| formula | method | breaking Si-H bond distance at the TS [angstrom] | modulus of the imaginary harmonic frequency of the transition structure on a rigid slab [cm-1] | net Bader charge of the adsorbate at the transition state [e] | zero-point energy correction to the forward activation energy [eV] |
|---|---|---|---|---|---|
| MoSi2(110) surface step SiH4(a) → SiH3(a) + H(a) (tetragonal phase, Mo/Si-terminated) | rev-vdW-DF2 | 2.40 | 94 | -0.46 | -0.02 |
| the reaction SiHI* → SiI* + H* on Co/Si-terminated CoSi(100) | rev-vdW-DF2 | 2.04 | 191 | -0.03 | -0.02 |